Calculated properties

Compound, Space group, Case, Theory, Remark, Result
K2PdF3Cl, Amm2, "Ag substituting for Pd, 1 in 4", HSE06 hybrid DFT, -, substitutional energy 1.2 eV
Mn8Si, I4/mmm, "(110) surface, 10.4 Å film", DFT (PBEsol), doubtful, DOS within ~0.2 eV of EF 1.153 states/eV per atom; spin polarisation in the vicinity of the Fermi level -6.39 %; maximum site-projected spin moment 2.641 μB